- Ni<sub>2</sub>Cu<sub>2</sub>ScLa [No. 164]: PET-OMat-S (machine-learned potential) atomic volume 17.5 Å3/atom
- CdK<sub>4</sub>Br<sub>6</sub> [No. 167], neutral missing Cd atom, 44-atom cell: DFT (r2SCAN) total spin moment m<sub>s</sub> of the cell 2 μB, maximum local spin moment 0.202 μB
- Ba2SeTe [Pmmn], (001) surface, 9.6 Å film: GW (G0W0@PBE) calculated direct band gap 3.245 eV
- (11-20) AlCoIr<sub>2</sub> surface [No. 156], 4.1 Å film: DFT-LDA DOS within ~0.2 eV of E<sub>F</sub> 1.389 states/eV per atom, spin polarisation near the Fermi level -13.84 %, maximum local spin moment 1.361 μB
- NiRb<sub>2</sub>H<sub>4</sub>, (100)-oriented slab, about 9 Å thick (on the ordered crystal's own axes): HSE12 EA 1.66 eV
- ScCu5 [F-43m]: DFT (r2SCAN) E<sub>f</sub> -0.17 eV atom⁻¹
- Sc<sub>2</sub>NO [No. 166], neutral B at an interstitial site, 28-atom cell: DFT (r2SCAN) greatest distance moved by any host atom 1.459 Å
- NaAgF6 [R-3], Mg substituting for Na, 1 in 4: WC total spin moment m<sub>s</sub> of the cell 1 μB, maximum local spin moment 0.135 μB
- TaHfSe<sub>2</sub>Te<sub>2</sub> [No. 10], 2D slab, 1 layer: rVV10 E<sub>f</sub> -0.61 eV atom⁻¹
- Cu<sub>2</sub>Pd<sub>6</sub>V [No. 12]: SevenNet-l3i5 (machine-learned potential) E<sub>f</sub> -0.15 eV atom⁻¹
- Ga<sub>3</sub>Co<sub>2</sub>RuSc<sub>3</sub> [No. 157], neutral Ru-on-Ga antisite, 27-atom cell: SOGGA DOS within ~0.4 eV of E<sub>F</sub> 0.853 states/eV per atom, spin polarisation near the Fermi level -5.79 %, total spin moment m<sub>s</sub> of the cell 1.998 μB, maximum local spin moment 0.501 μB
- Al<sub>5</sub>PtCo<sub>2</sub>Ru<sub>2</sub> [No. 99], neutral missing Al atom (site 1 of 5), 40-atom cell: DFT (r2SCAN) average nearest-neighbor outward relaxation at the defect site -0.019 Å, greatest distance moved by any host atom 0.085 Å